Calculated properties

crystal; space group; functional; remark; E_form [eV atom⁻¹]
Pb3Zn2HgTe6; C2/m; DFT (PBEsol); -; -0.2
Y3AgZn2; P-3m1, No. 164; DFT (PBEsol); -; -0.3
Zr4AlN3; Pm-3m, No. 221; TM; -; -0.9
ZrSe5; Cmcm, No. 63; rVV10; -; -0.7
ZrTaAlC; P-3m1; PET-MAD-S 1.6 (machine-learned potential); -; -0.7
SrPdO3; C2/m, No. 12; vdW-DF; -; -1.7
Pb3HgTe4; C2/m, No. 12; r2SCAN meta-GGA; -; -0.4
TiNi2; Fd-3m; OFR2; -; -0.4
TiNbSi2; Pmc21, No. 26; TPSS; -; -0.7
RbSnP; R3m, No. 160; r²SCAN+D3(BJ); doubtful: it includes the strain energy of another functional's geometry; -0.4
Cd2Hg5Te7; R3m, No. 160; r2SCAN meta-GGA; -; -0.3
Li5Ag; P-62m, No. 189; MACE-MPA-0 (machine-learned potential); -; -0.1
W3Ge2Si4; C222, No. 21; LAK; doubtful: it includes the strain energy of another functional's geometry; 0.0
Rb2K2Sr3CaAs4; Fmm2; r²SCAN+D3(BJ); -; -1.0
La3Y3Bi3Te2Se; Cm, No. 8; rVV10; doubtful: it includes the strain energy of another functional's geometry; -1.3
Sr4Zn; I4/mmm; HSE06 hybrid DFT; -; 0.0
MgZnIn4O8; F-43m, No. 216; optPBE-vdW; doubtful: it includes the strain energy of another functional's geometry; -1.9
La3AuIn2; P4/mmm, No. 123; r2SCAN meta-GGA; -; -0.7
FeGa; Cmcm, No. 63; MACE-MPA-0 (machine-learned potential); "not the ground state; doubtful: it relaxed to a cell whose proportions differ from the given one's by over 8%"; 0.0
TaNbSiGe; Pmm2; r²SCAN-L; -; -0.2
Cd5ZnSTe5; P3m1, No. 156; PET-OMat-S (machine-learned potential); -; -0.5
BaSr3C8; C2, No. 5; DFT (PBEsol); -; 0.1
FeAl2Si; P63/mmc, No. 194; r2SCAN meta-GGA; -; -0.2
AgSnGaF6; P312, No. 149; DFT (PBEsol); -; -2.1